- Ho2NdLi3Te6 (space group C2/m, No. 12): r²SCAN+rVV10 effective electron mass in the a direction 0.36 m0, b-axis electron effective mass 0.37 m0, effective mass of electrons along the ab-plane normal 0.47 m0
- C14H10N4 (space group P2_1/c, No. 14): r²SCAN+rVV10 shortest C–H distance 1.08 Å, shortest C–N distance 1.15 Å, shortest C–C bond length 1.39 Å
- Au6Sc5Ca (space group Immm, No. 71): r2SCAN Re εr at 633 nm wavelength -3.6, imaginary relative permittivity (2nk) at 633 nm 6.4
- Sr2MgAg3Zn4 (space group P-4m2): r2SCAN shear modulus 14.6 GPa, Young's modulus (Y) 40.1 GPa, Poisson coefficient 0.37, crystal density 5.91 g/cm³, K 50.6 GPa, A^U 0.60